Simulation summary

1. CeTi2Si2C in P4/mmm: r2SCAN meta-GGA formation energy -0.83 eV per atom